YbAgBi [P6₃mc] was studied in r²SCAN+rVV10, where its absorption of a small sphere in water (400 to 700 nm) equals 7.8 μm²/μm³ and its absorption of a small sphere in water (700 to 1350 nm) equals 4.0 μm²/μm³.